DFT results

compound  space group  case  method  remark  surface energy [J m-2]
RuSn4  Ccce  (110) surface, 11.0 Å film  optB86b-vdW  doubtful: it includes the strain energy of another functional's geometry  0.9
Sc2TeS  R3m  (11-20) surface, 7.5 Å film  r2SCAN+rVV10  doubtful: it includes the strain energy of another functional's geometry  1.1
K3OBr  P4/mbm  (100) surface, 18.2 Å film  mBEEF  doubtful: it includes the strain energy of another functional's geometry  0.3
ordered YTe$_{0.5}$Se$_{0.5}$(110) slab  P4mm  d$_{slab}$ = 14.5 Å  vdW-DF3-opt1  doubtful: it includes the strain energy of another functional's geometry  0.6
tetragonal CsO$_{4}$Re(001) slab  I4$_{1}$/amd  d$_{slab}$ = 14.7 Å  TPSS  doubtful: it includes the strain energy of another functional's geometry  0.1
AlCuRhSc(110) slab  F$\bar{4}$3m  d$_{slab}$ = 8.7 Å  SevenNet-0 (machine-learned potential)  -  1.2
ScCuSe2  P3m1  (11-20) surface, 3.9 Å film  MACE-MPA-0 (machine-learned potential)  -  0.3
InN$_{3}$Sc$_{2}$(100) slab  Pmmn  d$_{slab}$ = 9.6 Å  HSE06  doubtful: it includes the strain energy of another functional's geometry  2.5
In$_{2}$IrLa(001) slab  Cmcm  d$_{slab}$ = 16.3 Å  rev-vdW-DF2  doubtful: it includes the strain energy of another functional's geometry  1.2
Rb2AgRhCl6  Fm-3m  (110) surface, 7.0 Å film  MS-B86bl  doubtful: it includes the strain energy of another functional's geometry  0.2
CdHgSe$_{3}$Zn(010) slab  Cm  d$_{slab}$ = 10.5 Å  Stillinger-Weber (force field)  -  0.7
AlCo$_{2}$Ti(100) slab  Imm2  d$_{slab}$ = 7.7 Å  PET-OMat-S (machine-learned potential)  -  2.3